DFT results

Compound	Symmetry	Functional	Elastic constant C46 [GPa]
C7 Y4	P2_1/c	DFT-r2SCAN	-1.9